Simulation summary

Formula, Space group, Method, Remark, Largest principal value of the conduction-band effective mass tensor [m_0]
Li2NbOF5, Cm, r²SCAN+rVV10, or more, 50
Ca2CeO4, Pbam, "a calculation of effective masses (r²SCAN on HSE06's structure, without spin-orbit coupling)", or more, 50